Simulation summary

We ran DFT (r2SCAN) on Er incorporated on the Zn sublattice in ordered Mg₀.₂₅Zn₀.₇₅Se (space group P-43m, cubic) (ordered alloy) and found that its Bader charge on Er for defect charge state q = +1 is 1.87 e.

When Er on Ge's site in Ge4SeS3 (space group P-1) (an ordered alloy, on the 2i site with 3 S neighbours at a mean 2.44 Å) is calculated with r²SCAN+rVV10, the Bader charge on Er for defect charge state q = +1 is 1.94 e.